DFT results

At the DFT-LDA level, KAgH2 (R3m, #160) (remark: doubtful) shows an electron effective mass of 0.41 mₑ. According to TASK, RbCsTe (P4/nmm) has an electron effective mass of 0.55 mₑ. According to DFT (PBEsol), Li5PTe (P4/mmm, #123) has an electron effective mass of 0.43 mₑ. At the HSE06 hybrid DFT level, SrN3Br (P21/m, #11) shows an electron effective mass of 1.00 mₑ. According to r2SCAN meta-GGA, KCdP (P-6m2) has an electron effective mass of 0.08 mₑ. According to rVV10, TiZrHfSeS5 (Cm, #8) (remark: doubtful) has an electron effective mass of 0.82 mₑ. According to DFT (PBEsol), CdRuSrH6 (Cm, #8) (remark: doubtful: it relaxed to a cell whose proportions differ from the given one's by over 8%) has an electron effective mass of 0.75 mₑ. According to DFT-LDA, ScLaGeO5 (C2/c, #15) has an electron effective mass of 0.50 mₑ. According to DFT (PBEsol), TiAgNaRb2Se4 (C222, #21) has an electron effective mass of 1.19 mₑ. According to r2SCAN+D3(BJ)-ATM, HfZrS3Se (Cm) (remark: doubtful) has an electron effective mass of 0.65 mₑ. At the DFT-LDA level, LaRbSe2 (P-3m1, #164) shows an electron effective mass of 0.77 mₑ. According to mTASK, Hf2N2Se (Immm, #71) (remark: doubtful) has an electron effective mass of 0.44 mₑ. According to MS0, Al2In3P2As3 (Imm2, #44) has an electron effective mass of 0.09 mₑ. At the TM level, Ga2AlLaO6 (R-3, #148) shows an electron effective mass of 0.41 mₑ. At the r2SCAN meta-GGA level, Zn5Cd2STe6 (R3m, #160) shows an electron effective mass of 0.16 mₑ. At the GAM level, Ba3NiO4 (I4/mmm) (remark: doubtful) shows an electron effective mass of 0.78 mₑ. At the WC level, BaMg2SbBi (P3m1) (remark: doubtful) shows an electron effective mass of 0.09 mₑ. According to r2SCAN+D4, Cs4HCl2Br (P2/m, #10) (remark: doubtful) has an electron effective mass of 0.68 mₑ. According to DFT (PBEsol), Al5P3Se3 (Pmm2, #25) (remark: doubtful) has an electron effective mass of 0.37 mₑ. At the HSE06+D3(BJ) level, I8BrCl3 (P1, #1) (remark: doubtful) shows an electron effective mass of 1.32 mₑ. According to r2SCAN+D3(BJ), GaInSSe (Cm, #8) has an electron effective mass of 0.15 mₑ. According to HISS, SnSi2P3 (P1, #1) (remark: doubtful) has an electron effective mass of 0.29 mₑ. According to DFT-LDA, B4PAsSb2 (R3m) has an electron effective mass of 0.32 mₑ. At the DFT (PBEsol) level, NaLi3Zr2Se6 (C2) shows an electron effective mass of 0.52 mₑ. According to PBEsol+D3, Rb3SbF6 (R3, #146) has an electron effective mass of 2.38 mₑ. According to r2SCAN-L, Zn3S2Te (I-4m2, #119) has an electron effective mass of 0.16 mₑ. According to SG4, TlIrZrMg (F-43m, #216) has an electron effective mass of 1.09 mₑ. According to DFT-LDA, HfSn2SiO8 (Cmmm, #65) has an electron effective mass of 0.31 mₑ. According to DFT (PBEsol), Cu2Sc2Sr3O5Te2 (I4/mmm, #139) has an electron effective mass of 0.34 mₑ. At the vdW-DF-C09 level, RbLi2PSe4 (I-42m, #121) shows an electron effective mass of 0.55 mₑ. According to r2SCAN meta-GGA, HgZn7S6Se2 (P3m1) has an electron effective mass of 0.20 mₑ. At the DFT-LDA level, RhNbGe (F-43m, #216) shows an electron effective mass of 0.18 mₑ.